Computed values

When rhombohedral MgZnO2 in R3m, no. 160 is calculated with DFT-PBE, the volume is 12.3 Å³ per atom.

We ran DFT-PBE on cubic BaSr in Pm-3m, no. 221 and found that its density is 3.169 g/cm³, its mean distance to the nearest neighbour is 4.246 Å, its mean distance from Sr to its 8 nearest neighbours is 4.246 Å and its mean distance from Ba to its 8 nearest neighbours is 4.246 Å.